compound, symmetry, functional, result
intermetallic Mg₅PdAu₂, No. 55, DFT-r2SCAN, interband ε2 (0.5 eV) 113; interband ε2 (0.75 eV) 67; interband ε2 (1 eV) 44; interband ε2 (1.25 eV) 28; interband ε2 (1.5 eV) 16; interband ε2 (2 eV) 9.1
Sc5CoZn4, P4/mmm, DFT-r2SCAN, interband ε2 (0.5 eV) 32; interband ε2 (0.75 eV) 13; interband ε2 (1 eV) 12; interband ε2 (1.25 eV) 12; interband ε2 (1.5 eV) 14; interband ε2 (2 eV) 14
copper aluminum sulfide Cu₂AlS₃, No. 9, DFT-r2SCAN, interband ε2 (3 eV) 0.00; interband ε2 (5 eV) 7.1
bismuth indium tin selenide BiIn₄SnSe₈, No. 160, r²SCAN+rVV10, interband ε2 (0.5 eV) 1.9; interband ε2 (0.75 eV) 4.8; interband ε2 (1 eV) 2.8; interband ε2 (1.25 eV) 5.2; interband ε2 (1.5 eV) 4.5; interband ε2 (2 eV) 2.7
intermetallic Sr₂Pt₃Cu, No. 166, DFT-r2SCAN, interband ε2 (3 eV) 9.4; interband ε2 (5 eV) 5.4
intermetallic La₃Al₄Sn₂, No. 189, DFT-r2SCAN, interband ε2 (3 eV) 17; interband ε2 (5 eV) 6.2
intermetallic Y₂CoNiAl₄, No. 38, DFT-r2SCAN, interband ε2 (0.5 eV) 46; interband ε2 (0.75 eV) 31; interband ε2 (1 eV) 21; interband ε2 (1.25 eV) 23; interband ε2 (1.5 eV) 24; interband ε2 (2 eV) 19
intermetallic SrPd₉Pt₃, No. 12, DFT-r2SCAN, interband ε2 (0.5 eV) 132; interband ε2 (0.75 eV) 74; interband ε2 (1 eV) 50; interband ε2 (1.25 eV) 35; interband ε2 (1.5 eV) 28; interband ε2 (2 eV) 18
intermetallic Sr₂PtCu, No. 38, DFT-r2SCAN, interband ε2 (0.5 eV) 15; interband ε2 (0.75 eV) 13; interband ε2 (1 eV) 14; interband ε2 (1.25 eV) 17; interband ε2 (1.5 eV) 15; interband ε2 (2 eV) 13
Ba2Au3AlSn4, P-4m2, DFT-r2SCAN, interband ε2 (0.5 eV) 55; interband ε2 (0.75 eV) 29; interband ε2 (1 eV) 19; interband ε2 (1.25 eV) 11; interband ε2 (1.5 eV) 15; interband ε2 (2 eV) 20
calcium gold tin nitride Ca₄AuSnN₂, No. 38, DFT-r2SCAN, interband ε2 (3 eV) 7.8; interband ε2 (5 eV) 5.1
intermetallic Cu₇Ag, No. 123, DFT-r2SCAN, interband ε2 (3 eV) 6.3; interband ε2 (5 eV) 6.5
intermetallic SrPtZnGa, No. 160, DFT-r2SCAN, interband ε2 (0.5 eV) 42; interband ε2 (0.75 eV) 47; interband ε2 (1 eV) 35; interband ε2 (1.25 eV) 20; interband ε2 (1.5 eV) 16; interband ε2 (2 eV) 7.5
lead tin arsenide PbSn₂As₂, No. 166, r²SCAN+rVV10, interband ε2 (0.5 eV) 26; interband ε2 (0.75 eV) 26; interband ε2 (1 eV) 36; interband ε2 (1.25 eV) 57; interband ε2 (1.5 eV) 71; interband ε2 (2 eV) 56
intermetallic Sr₂AuGa₄Al₃, No. 115, DFT-r2SCAN, interband ε2 (0.5 eV) 42; interband ε2 (0.75 eV) 29; interband ε2 (1 eV) 28; interband ε2 (1.25 eV) 20; interband ε2 (1.5 eV) 24; interband ε2 (2 eV) 21
titanium gold carbide Ti₃AuC, No. 11, DFT-r2SCAN, interband ε2 (0.5 eV) 70; interband ε2 (0.75 eV) 44; interband ε2 (1 eV) 29; interband ε2 (1.25 eV) 24; interband ε2 (1.5 eV) 23; interband ε2 (2 eV) 19